## FeTaV2O8 (P2/m)
r2SCAN+U results
remark: the magnetic order is undecided
largest atomic moment: 3.98 μB
magnetisation: 0.28 T
lead of parallel spins over the best other order: -12 meV per magnetic atom

## NaMoClF3 (Cc)
DFT-HSE06 results
calculated least direct gap: 3.86 eV

## Y3Cu3As4 (R-3m)
r2SCAN+rVV10 results
density: 6.50 g/cm³
energy above competing phases: 36 meV/atom
cohesive energy: 4.85 eV/atom
states at Fermi level: 0.08 per eV per atom

## Heusler InZrPd2
DFT-PBE results
formation energy: -0.70 eV/atom

## NaCaSiO3(OH) (P21)
DFT-r2SCAN results
electronic permittivity by r2SCAN: 2.63

## CuLaBaTlO5 (P4mm, tetragonal)
DFT-r2SCAN results
density: 7.78 g/cm³
energy above competing phases: 2 meV/atom
cohesive energy: 5.01 eV/atom

## Sc4Lu3TlO12 (Pm, monoclinic)
DFT-r2SCAN results
calculated band gap: 2.72 eV

## CuBa2O3 (Immm, orthorhombic)
DFT-r2SCAN results
density: 6.28 g/cm³
energy above competing phases: -26 meV/atom
cohesive energy: 4.94 eV/atom

## LiFe2F6 (Cmmm), element: Li
r2SCAN+U results
calculated band gap with all the Li removed: 1.29 eV

## BaBeBF7 (R3m, rhombohedral)
DFT-r2SCAN results
net magnetic moment: 0.00 μB/atom

## Cu3NaTe2 (R-3m, rhombohedral)
DD-r2SCANH with spin-orbit coupling results
excess of the least direct gap over the band gap by DD-r2SCANH: 0.00 eV

## PtYAs (P63/mmc, hexagonal)
r2SCANh results
net magnetic moment: 0.00 μB/atom

## OsRuBaO6 (P312, trigonal)
DFT-r2SCAN results
density: 6.42 g/cm³
energy above competing phases: 2 meV/atom
cohesive energy: 5.40 eV/atom

## FeNiBr4 (P21, monoclinic)
r2SCAN+U+rVV10 results
formation energy: -0.75 eV/atom

## Ag2CuK3P2 (C2/m, monoclinic)
DFT-HSE06 results
calculated band gap: 1.81 eV

## CeCo2P2 (I4/mmm)
DFT-r2SCAN results
formation energy: -1.02 eV/atom